First-principles data

Crystal & Symmetry & Case & Functional & Remark & Result \\
\hline
CuAu-I-type GaSb$_{0.5}$As$_{0.5}$ & - & (110) biaxial strain, ε = +0.8% & MACE-MPA-0 (machine-learned potential) & without LO-TO splitting & maximum zone-center phonon frequency (no LO-TO splitting) 224 1/cm \\
ordered WSnSe$_{0.5}$Te$_{3.5}$ & Pm, no. 6 & - & optB88-vdW & - & ΔH$_f$ 0.0 eV per atom \\
umangite (Cu$_3$Se$_2$) & - & (001) biaxial strain, ε = +2% & r2SCAN & - & electronic DOS in a window of about ±0.2 eV centered on the Fermi energy 0.836 states/eV per atom; ΔE vs. the undeformed cell 3.515 meV/atom; average in-plane stress (σ$_{xx}$ + σ$_{yy}$)/2 (tensile > 0) 1.551 GPa \\
YScBN3 & Imm2 & - & PBEsol & - & calculated band gap E$_g$ 0.8 eV \\
Co4NiSi10 & Immm & +1.6% biaxial strain in the (001) plane & MACE-MPA-0 (machine-learned potential) & - & ΔE vs. the undeformed cell 6.586 meV/atom; average in-plane stress (σ$_{xx}$ + σ$_{yy}$)/2 (tensile > 0) 4.835 GPa \\
HfCo6Ge6 & P6/mmm & - & PBEsol & - & electronic DOS in a window of about ±0.4 eV centered on the Fermi energy 0.704 states/eV per atom \\
BiSbSe$_3$ & - & ultrathin sheet, ε$_{biax}$ = +2.4% in plane & LDA & - & ΔE vs. the undeformed cell 9.261 meV/atom; mean in-plane 2D stress (positive = tensile) 2.052 N/m \\
ScAlN2 & P4/mmm & +1.6% biaxial strain in the (100) plane, other dimensions held & GW (G0W0 from PBEsol) & - & calculated band gap E$_g$ 1.8 eV \\
Pb$_4$SOSeTe & Pm, no. 6 & - & rVV10 & - & ΔH$_f$ -0.6 eV per atom \\
Cu$_2$Te (copper(I) telluride) & Fm$\bar{3}$m, no. 225 & under 3 GPa & PET-OMat-S (machine-learned potential) & without LO-TO splitting & maximum zone-center phonon frequency (no LO-TO splitting) 128 1/cm \\
ordered W$_{0.5}$Mo$_{0.5}$SSe & P$\bar{6}$m2, no. 187 & (0001) biaxial strain, ε = -3% & PBE+D3(BJ) & - & cell volume per atom 18 Å3/atom \\
HfTiSe4 & I41/amd & - & PBEsol & - & electron band mass 0.67 m0 \\
Rb$_2$PdBr$_4$ (rubidium tetrabromopalladate) & P4/mmm, no. 123 & using the K$_2$PdBr$_4$ cell parameters & HSE06@PBE & - & calculated lowest direct band-gap energy E$_{dir}$ 2.597 eV \\
ordered PbS$_{0.5}$Se$_{0.5}$ & P4/nmm, no. 129 & - & WC & doubtful: the gap is so narrow that the bands may be inverted & harmonic average of the effective mass of holes over crystal directions 0.112 m0 \\
Li8HfO6 & R-3 & +2.4% biaxial strain in the (0001) plane & r2SCAN & - & electron band mass 1.54 m0 \\
B2 FeCo & - & - & PBEsol & - & θ$_D$^el 504.6 K \\